First-principles data

An In atom (bonded to 6 O at 2.11 to 2.30 Å) in InGaZnO4 in a low-density amorphous state at 4.75 g/cm³ (quenched structure 2, no defects) was studied in LAK on r2SCAN geometries (remark: such values missed their lab check, which had only other elements; a learned potential made the glass), where its ¹¹⁵In quadrupolar coupling constant C_Q equals 211 MHz.